First-principles data

Compound	Space group	Functional	Volume per atom [Å³ per atom]
Cu2Sr3O4Br2	I4/mmm	vdW-DF-cx	17.0